First-principles data

- SiO2 on Si(001) (model 3), Si atom (bonded to 2 O at 1.65 to 1.66 Å and 2 Si at 2.32 to 2.35 Å; 0.7 Å from the defect's centre; 0.9 Å into the Si from the interface) at a regular Si-Si bond with added H (charge -1; 0.5 Å into the Si from the interface) in a stack: r2SCAN ΔSCF on HSE06 geometries (remark: atoms' shifts narrowly missed their lab check; one small model of the interface; the passivant doesn't stay bonded at the defect; the named bond stays whole, and another breaks; the frozen core made Si's shifts 12% too large in test molecules) Si 2p BE shift vs. the same atom without the defect -0.37 eV